Calculated properties

Compound & Space group & Case & Method & Remark & Result & measured \\
\hline
HfZrSeS$_5$ & Pm, monoclinic & - & optB86b-vdW & - & E$_f$ -1.28 eV/atom & - \\
SrAg$_9$Ga$_2$ & I4$_1$/amd, tetragonal & - & r2SCAN & - & magnetic moment per atom 0.00 μB per atom & - \\
Hg$_2$Cd$_2$ZnTe$_5$ & I$\bar{4}$m2, tetragonal & - & HSE06 & - & theoretical minimum direct energy gap 0.87 eV; theoretical band gap including spin-orbit coupling 0.57 eV & - \\
ordered Hf$_{0.75}$Ti$_{0.25}$O$_2$ & P$\bar{1}$, triclinic & - & r2SCAN & - & rigidity modulus 88 GPa; Young's modulus 228 GPa & - \\
rock-salt LaTe & Fm-3m & - & r2SCAN & - & calculated density 6.46 g cm⁻³; E$_{hull}$ (compound itself excluded from the hull) -105 meV per atom; E$_{coh}$ 4.94 eV/atom; total DOS at the Fermi energy 0.71 per eV per atom & density 6.68 g/cm³ (cubic, theoretical density) \\
Na$_6$SrBr$_8$ & Fm$\bar{3}$m, cubic & - & HSE06 & - & theoretical energy band gap 5.50 eV & - \\
LaNi9Si2 & I41/amd & - & r2SCAN & - & V/N 12.3 Å³/atom & - \\
delafossite CuRhO$_2$ & R$\bar{3}$m, rhombohedral & element: Cu & r2SCAN, harmonic & - & square root of the one-axis MSD of copper atoms at 298 K calculated with the r²SCAN functional 0.107 Å & - \\
sodium tetratellurite (Na$_2$Te$_4$O$_9$) & P$\bar{1}$, triclinic & - & HSE06 & - & theoretical energy band gap 4.44 eV & - \\
mercury(II) metavanadate (HgV$_2$O$_6$) & Pbcn, orthorhombic & - & r2SCAN+rVV10 & - & E$_f$ -2.08 eV/atom & - \\
spinel manganese gallate & - & neutral missing Mn atom, manganese-rich environment & r2SCAN+U & - & formation enthalpy 5.88 eV & - \\
CaNi3Zn2 & Cmmm & - & r2SCAN & - & rigidity modulus 57 GPa; Young's modulus 146 GPa & - \\
chromium metaphosphate (CrP$_3$O$_9$) & Cc, monoclinic & - & r2SCAN+U+rVV10 & - & bulk modulus B$_0$ 70 GPa & - \\
yttrium sesquisulfide (Y$_2$S$_3$) & Fddd, orthorhombic & - & r2SCAN & - & E$_f$ -2.39 eV/atom & Y2S3 (P21/m): formation enthalpy -1180 kJ/mol, or -2.446 eV/atom (298 K) \\
SrV$_4$O$_9$ & P4/n, tetragonal & - & r2SCAN+U & the magnetic order is undecided & maximum local magnetic moment 0.70 μ_B; saturation magnetisation μ_0M_s 0.00 T; magnetic energy difference ΔE = E$_{other}$ − E$_{FM}$ (lowest-energy other order) -3 meV per magnetic atom & - \\
Na$_2$Pb$_3$S$_4$ & R$\bar{3}$m, rhombohedral & - & optB86b-vdW & - & magnetic moment per atom 0.00 μB per atom & - \\
BiInS$_2$ & R$\bar{3}$m, rhombohedral & neutral missing Bi atom & r2SCAN+rVV10 & - & total magnetic moment difference (cell with one vacancy minus perfect cell) 0.00 μ_B & - \\
Zr3N4 & C2/m & (101) surface & r2SCAN & - & surface energy σ 1.29 J m⁻² & - \\
Sc$_5$Zr$_3$N$_8$ & R$\bar{3}$m, rhombohedral & B interstitial & r2SCAN & - & ΔM$_{tot}$ of the cell on adding one B atom 0.00 μ_B & - \\
(011)-oriented V$_2$Mo$_{13}$ surface & P$\bar{1}$, triclinic & - & r2SCAN & - & surface energy σ 3.33 J m⁻² & - \\
(013)-oriented Mo$_2$CoB$_2$ surface & Immm, orthorhombic & spin polarization neglected & r2SCAN & - & WF 4.68 eV & - \\
(001)-oriented HfZr$_4$N$_4$ surface & I4/m, tetragonal & sites: 1 & RPA, on RPBE's structures & - & adsorption energy ΔE$_{ads}$ of H at the random-phase approximation (RPA) level -0.55 eV & - \\
SrAg5In7 & Imm2 & - & r2SCAN+rVV10 & - & bulk modulus B$_0$ 68 GPa & - \\
Na$_4$OBr$_2$ & I4/mmm, tetragonal & gap: G0W0 & the Bethe-Salpeter equation (on r2SCAN's bands) & - & S$_1$ exciton binding energy (BSE) 0.614 eV; E(first bright exciton) − E(S$_1$) 0.000 meV; energy of the first non-dark singlet exciton relative to the lowest singlet 0.000 meV & - \\